{"compound": "Ce2 H1 N5 W2", "space_group": "Amm2, #38", "method": "r²SCAN", "DOS at E_F with SOC [per eV per atom]": 0.62}
{"compound": "Ag4 Au3 In2", "space_group": "C2/m, #12", "method": "r²SCAN", "DOS at E_F with SOC [per eV per atom]": 0.27}